Simulation summary

HSE06+D3 run on CsSbS2 (P21/c) finished: heat of formation = -0.85 eV/atom
r2SCAN+rVV10 run on MgB2O4 (magnesium metaborate) (C2/c, #15) finished: heat of formation = -2.77 eV/atom
r2SCAN run on Mg2Zr (C2/m, #12) finished: heat of formation = 0.01 eV/atom
r2SCAN run on Cu2ZnSiSe2S2 (P1, #1) finished: heat of formation = -0.58 eV/atom
PBEsol run on TiWCu (P4/nmm, #129) finished: heat of formation = -0.13 eV/atom
HSE06 run on Na4P2S6 (sodium hexathiohypodiphosphate) (C2/m, #12) finished: heat of formation = -0.94 eV/atom
r2SCAN run on SrTaF7 (P2_1/m, #11) finished: heat of formation = -3.83 eV/atom
r2SCAN+rVV10 run on Ba3TaAs3O (Pnma, #62) finished: heat of formation = -1.70 eV/atom
r2SCAN run on CaGa5O8 (F-43m, #216) finished: heat of formation = -2.07 eV/atom
r2SCAN+rVV10 run on Rb4PbP2Se8 (Ibam, #72) finished: heat of formation = -0.89 eV/atom
r2SCAN+U+rVV10 run on Sr4Cu2O7 (P2_1/c, #14) finished: heat of formation = -2.24 eV/atom
r2SCAN run on SrAg (Pnma, #62) finished: heat of formation = -0.29 eV/atom